Simulation summary

According to PBE+D3(BJ), MoReSe4 (space group P2_1/m, #11) has a density of states within about 0.4 eV of the Fermi level of 0.337 states/eV per atom.

According to LDA, Pt3Pd4NiSi8 (space group Pm) has a density of states within about 0.4 eV of the Fermi level of 0.259 states/eV per atom.

According to SCAN, Pt3IrSi4 (space group Cm, #8) (-1.5% uniaxial strain along [001]) has a density of states within about 0.4 eV of the Fermi level of 0.210 states/eV per atom.

According to MS2, CuNiMn4O8 (space group F-43m, #216) has a density of states within about 0.4 eV of the Fermi level of 0.626 states/eV per atom, a spin polarisation near the Fermi level of -20.85 % and a largest spin moment on one atom of 2.300 μB.

At the PW91 level, Mg2Pd (space group P6222) (on the lattice of Mg2Ni) shows a density of states within about 0.4 eV of the Fermi level of 0.347 states/eV per atom.

At the LDA level, RuCoNi2Si8 (space group P4mm, #99) (+1% biaxial strain in the (001) plane) shows a density of states within about 0.4 eV of the Fermi level of 0.306 states/eV per atom.

At the r2SCAN+rVV10 level, NbSeTe (space group P3m1, #156) shows a density of states within about 0.4 eV of the Fermi level of 0.715 states/eV per atom.

According to r2SCAN+rVV10, SnGeSi5C5 (space group Cm) (+2% biaxial strain in the (001) plane) has a density of states within about 0.4 eV of the Fermi level of 0.146 states/eV per atom.